First-principles data

orthorhombic alumina (Amm2, #38); r²SCAN; magnetic moment per atom 0.00 μB/atom
cubic antiperovskite Ca₃SnO; r²SCAN+rVV10; magnetic moment per atom 0.00 μB/atom